First-principles data

r2SCAN ΔSCF gives the point defect Co_Ga in β-Ga₂O₃ (space group C2/m) (charge 0, on the Ga site with 6 O at 1.94 to 2.07 Å, atom: O with 3 Ga at 1.87 to 2.08 Å and 1 Co at 1.93 Å, 1.9 Å from the defect) (remark: such values missed their lab check; the ground state's spin is unsure) an O 1s XPS chemical shift vs. the equivalent site in the defect-free crystal of 0.04 eV, an O 1s core-level binding energy shift relative to the average over O sites in the perfect crystal of 0.14 eV, an initial-state contribution to the O 1s core-level shift relative to the same site in the perfect crystal of 0.25 eV and a ΔEB(O 1s) due to final-state effects (vs. the same site in the pristine host) of -0.21 eV.
HSE06 ΔSCF on r2SCAN geometries predicts that an O atom (neighbours Ga at 1.89 Å (which has 4 O), Ga at 1.93 Å (4 O), Ga at 2.07 Å (4 O); 3.15 Å from the defect) at an O vacancy (charge +2; the missing O was bonded to 2 Ga and 2 Zn; nearest metals Ga at 2.2 Å, Ga at 2.4 Å, Zn at 2.5 Å, Zn at 2.8 Å and Ga at 3.4 Å) in Ga-Zn-O in the amorphous phase (Ga:Zn at. ratio 5:1) (remark: not checked against measurements; a learned potential made the glass; without the cell's charged background, about 0.2 eV higher per unit of positive charge) has an O 1s core-level shift (CLS) from the mean O binding energy in the pristine film of 0.90 eV.
PBEsol ΔSCF on HSE06 geometries predicts that an O atom (bonded to 1 H at 0.96 Å, 2 Zn at 2.07 to 2.16 Å and 1 In at 2.32 Å; bonded to the added H; 2.7 Å into the amorphous InGaZnO4 from the interface) at an O vacancy with added H (charge +3; 3.0 Å into the amorphous InGaZnO4 from the interface) in a stack of a-SiO₂/a-InGaZnO₄ stack (remark: atoms' shifts narrowly missed their lab check; one small model of the interface; includes a wider rearrangement of the stack; an unsure alignment; atoms move off their sites; the passivant doesn't stay bonded at the defect) has an O 1s core-level shift relative to the same atom in the defect-free structure of 1.70 eV, an O 1s initial-state shift referenced to the same atom without the defect of 0.99 eV and a final-state term of ΔEB(O 1s) relative to the same atom in the defect-free model of 0.71 eV.
PBEsol ΔSCF on r2SCAN+rVV10 geometries predicts that an O atom (in a molecule with no bond to the surface; bonded to C and Si; accepting an H bond from O; one of 2 alike) of intact adsorbed Si(nPr)(OMe)3 on SiO₂ (amorphous, 4.1 surface OH per nm²) (surface concentration Γ = 0.69 nm⁻²) (remark: not checked against measurements; one small patch, and a learned potential made the glass; the surface is metastable, as it has a lower form) has a core-level O 1s binding-energy shift (relative to O bonded to C and Si in gaseous Si(nPr)(OMe)3) of 0.27 eV.